Q: What does PBEsol on HSE06 geometries give for Zr-site Os (Os(Zr)) in monoclinic ZrO2 (charge +1, spin 3/2, about C1 symmetry, nucleus: Zr with 7 O at 2.04 to 2.25 Å, 3.22 Å from the atom with the most spin) (remark: not checked against measurements; the sign means little, as η is near 1)?
A: The quadrupolar coupling constant of ⁹¹Zr is -17.9 MHz.

Task: estimate the DD-PBE0 on HSE06 geometries result for Hf-site W (W(Hf)) in HfZrO4 (hafnium zirconium oxide) (Pc) (polar orthorhombic phase, Hf and Zr in alternate (001) planes, charge -1, spin 3/2, about C1 symmetry, nucleus: Zr with 7 O at 2.05 to 2.24 Å, 3.41 Å from the atom with the most spin) (remark: not checked against measurements; the sign means little, as η is near 1).
Answer: quadrupolar coupling constant of ⁹¹Zr -16.4 MHz